Calculated properties

TlOsOBr4 in #12 by r²SCAN+rVV10 -> 450 nm reflectance 23 %, 550 nm reflectance 26 %, 633 nm reflectance 27 %, 650 nm reflectance 27 %
PdCu6Zn2 in #71 by r²SCAN -> 450 nm reflectance 62 %, 550 nm reflectance 69 %, 633 nm reflectance 75 %, 650 nm reflectance 76 %
Ru4Rh4Pt in #139 by r²SCAN -> 450 nm reflectance 76 %, 550 nm reflectance 79 %, 633 nm reflectance 80 %, 650 nm reflectance 81 %
Ti2Pt8Ge in Immm by r²SCAN -> 450 nm reflectance 60 %, 550 nm reflectance 61 %, 633 nm reflectance 57 %, 650 nm reflectance 57 %
Sr4Pd4Al in #86 by r²SCAN -> 450 nm reflectance 43 %, 550 nm reflectance 51 %, 633 nm reflectance 59 %, 650 nm reflectance 58 %
Y4Ir3Ge in Pmm2 by r²SCAN -> 450 nm reflectance 57 %, 550 nm reflectance 56 %, 633 nm reflectance 59 %, 650 nm reflectance 59 %
ordered Sc2Mg0.5Zn2.5 in #123 by r²SCAN -> 450 nm reflectance 50 %, 550 nm reflectance 53 %, 633 nm reflectance 56 %, 650 nm reflectance 56 %
YPt2GaAl in #119 by r²SCAN -> 450 nm reflectance 35 %, 550 nm reflectance 64 %, 633 nm reflectance 73 %, 650 nm reflectance 73 %
La6CSe3S2 in C2/m by r²SCAN+rVV10 -> 450 nm reflectance 17 %, 550 nm reflectance 13 %, 633 nm reflectance 18 %, 650 nm reflectance 19 %
SrRuZnP in P4/nmm by r²SCAN -> 450 nm reflectance 40 %, 550 nm reflectance 51 %, 633 nm reflectance 51 %, 650 nm reflectance 52 %
Ni2AgGa2 in #127 by r²SCAN -> 450 nm reflectance 48 %, 550 nm reflectance 54 %, 633 nm reflectance 56 %, 650 nm reflectance 54 %
Ba3YBi2O9 in P-3m1 by r²SCAN -> 450 nm reflectance 18 %, 550 nm reflectance 15 %, 633 nm reflectance 13 %, 650 nm reflectance 13 %